rhombohedral ordered Cd0.25Zn0.75Te (R3m, rhombohedral), +1.5% axial strain in the [11-20] direction; DFT (PBEsol); lowest zone-centre optic mode frequency (negative when imaginary): 27.67 1/cm
rhombohedral Be2Se5Zn3 (R3m, rhombohedral); r2SCAN meta-GGA; lowest zone-centre optic mode frequency (negative when imaginary): 42.59 1/cm
In4Ga2P3Sb3 (Pmm2); DFT (PBEsol); lowest zone-centre optic mode frequency (negative when imaginary): 29.19 1/cm; isotropic average of the lattice thermal conductivity tensor at 300 K: 6.776 W/(m K); Tr(κL)/3 at 300 K with zero isotopic mass variance: 6.816 W/(m K)
tetragonal CoGeIrTi (I-4m2, tetragonal), -1% axial strain in the [001] direction; DFT (PBEsol); lowest zone-centre optic mode frequency (negative when imaginary): 116.6 1/cm
Ag2HgPbS2TeSe (P1); r2SCAN meta-GGA; lowest zone-centre optic mode frequency (negative when imaginary): 21.32 1/cm
hexagonal Na3P2SbSr3 (P-62m, hexagonal); PET-OMAD-S (machine-learned potential); lowest zone-centre optic mode frequency (negative when imaginary): 74.91 1/cm; isotropic average of the lattice thermal conductivity tensor at 300 K: 1.504 W/(m K); lattice contribution to the thermal conductivity normal to the c axis at 300 K: 1.467 W/(m K); c-axis phonon thermal conductivity κph at T = 300 K: 1.577 W/(m K); Tr(κL)/3 at 300 K with zero isotopic mass variance: 1.506 W/(m K)
alpha-IrV, -1% axial strain in the [100] direction; r2SCAN meta-GGA; lowest zone-centre optic mode frequency (negative when imaginary): 121.4 1/cm
rhombohedral BaH6Pd (R-3m, rhombohedral), in the SrPdH6 lattice; HSE06 hybrid DFT; lowest zone-centre optic mode frequency (negative when imaginary): 107.4 1/cm
triclinic AsGa6P3Sb2 (P1, triclinic); PET-MAD-S 1.6+D3(BJ) (machine-learned potential); lowest zone-centre optic mode frequency (negative when imaginary): 60.22 1/cm
monoclinic CdHg2MgS4 (Pm, monoclinic); HSE06 hybrid DFT; lowest zone-centre optic mode frequency (negative when imaginary): 27.05 1/cm
tetragonal As3Ga6P2Sb (P-4m2, tetragonal), under biaxial strain of +3% in the (001) plane; DFT-LDA; lowest zone-centre optic mode frequency (negative when imaginary): 44.24 1/cm
cubic Al4HfNb (F-43m, cubic); DFT (PBEsol); lowest zone-centre optic mode frequency (negative when imaginary): 134.0 1/cm; λe-ph: 0.292; electron mean free path at 300 K: 8.675 nm